1. monoclinic Cu$_{2}$CdSiSSe$_{3}$ [Cm], (010) surface, t$_{film}$ = 4.0 Å: PBEsol E$_{vac}$ − E$_{CBM}$ 3.94 eV
2. rhombohedral LiCrCoIO$_{6}$ [R3]: vdW-DF-cx net magnetic moment μ 0.30 μB per atom
3. rhombohedral NaAcTe$_{2}$ [R$\bar{3}$m]: r²SCAN E$_{form}$ -1.68 eV atom⁻¹
4. tetragonal Zn$_{4}$S$_{2}$SeTe [I$\bar{4}$], neutral Li at an interstitial site, pure-element reservoirs, 32-atom supercell: optB88-vdW (remark: doubtful: it includes the strain energy of another functional's geometry) E$_{form}$ 0.81 eV
5. trigonal TaPtSe$_{2}$Te$_{2}$ [P$\bar{3}$m1], Bi atom occupying a Se lattice site, substituted fraction x = 1/8: LDA electronic density of states near the Fermi level (within about 0.4 eV) 0.441 states/eV per atom
6. hexagonal Ti$_{4}$AuZnC$_{2}$ [P$\bar{6}$m2], (11$\bar{2}$0) surface, t$_{film}$ = 7.6 Å: LDA (remark: doubtful: it includes the strain energy of another functional's geometry) surface energy 2.49 J/m^2
7. LaO3 [Cmcm], (001) surface, 6.2 Å film: r²SCAN theoretical band-gap energy 0.00 eV
8. Be2Nd2SiO7 [P-421m]: PBEsol+U highest spin moment of any atom 2.843 Bohr magnetons
9. orthorhombic Cd$_{2}$ZnSe$_{3}$ [Imm2], Br atom occupying a Se lattice site (next to 2 Cd and 2 Zn), substituted fraction x = 1/15: PBEsol energy of substitution 0.72 eV
10. monoclinic Ca$_{2}$AgAu$_{3}$Ge$_{2}$S$_{8}$ [P2]: PET-OMAD-S (machine-learned potential) max. Γ phonon freq. (computed cell) 376.9 cm⁻¹
11. tetragonal La$_{2}$Zn$_{4}$GaAl$_{3}$ [P$\bar{4}$m2], neutral vacant Al site (5-fold site), pure-element reservoirs, 30-atom supercell: PET-MAD-S 1.6 (machine-learned potential) E$_{form}$ 0.92 eV
12. HfMnAu4 [P4/mmm]: PBEsol electronic density of states near the Fermi level (within about 0.2 eV) 0.428 states/eV per atom, electron spin polarization in an energy window around E$_{F}$ 17.20 %, Voigt–Reuss–Hill shear modulus 46.61 GPa, modulus of elasticity (Hill average) 127.5 GPa, elastic stiffness coefficient c$_{11}$ 179.9 GPa, elastic stiffness coefficient c$_{12}$ 156.5 GPa
13. Ba2 La1 O6 Ru1 [R-3], substitutional Y impurity at the Ba site (YBa), 1 out of 6: WC (remark: not the ground state; doubtful: it includes the strain energy of another functional's geometry) energy of substitution -1.13 eV
14. monoclinic ScHf$_{3}$Te$_{8}$ [C2/m]: MS-PBEl electronic density of states near the Fermi level (within about 0.4 eV) 0.261 states/eV per atom
15. rhombohedral Sc$_{2}$Pd$_{3}$Sn$_{2}$ [R3m], (11$\bar{2}$0) surface, t$_{film}$ = 6.8 Å: r2SCAN+SOC work function φ 4.03 eV
16. FrKCl2 [R-3m], (11-20) surface, 11.7 Å film: r2SCAN+D3(BJ) surface energy 0.28 J/m^2